Within RPBE//rev-vdW-DF2, HCO/Ru(0001) with 1.3 EtCp nm⁻² preadsorbed (1.59 nm² cell) (remark: the same calculation in rev-vdW-DF2 missed its lab check on clean surfaces; an adsorbed state may be short-lived) is found to have a formation energy (against CH4(g), H2O(g) and H2(g)) of 1.85 eV.